DFT results

| Compound | Space group | Theory | Theoretical lowest direct band-gap energy E_dir [eV] |
|---|---|---|---|
| LiYTe2 | P3m1 | TM | 2.112 |